Calculated properties

rhombohedral aluminium trifluoride, C_i defect
functional: HSE06
remark: the guest may have taken a host atom's site
nearest-neighbour C–F distance, charge state +4: 1.30 Å